Ge2 Pd5 (space group C2/c); DFT-r2SCAN; interband part of Im ε(ω) at a photon energy of 3 eV: 12; interband part of Im ε(ω) at a photon energy of 5 eV: 6.8
Ge4 Ir2 Pt1 (space group C2/m); DFT-r2SCAN; interband part of Im ε(ω) at a photon energy of 0.5 eV: 17; interband part of Im ε(ω) at a photon energy of 0.75 eV: 14; interband part of Im ε(ω) at a photon energy of 1 eV: 15; interband part of Im ε(ω) at a photon energy of 1.25 eV: 13; interband part of Im ε(ω) at a photon energy of 1.5 eV: 14; interband part of Im ε(ω) at a photon energy of 2 eV: 19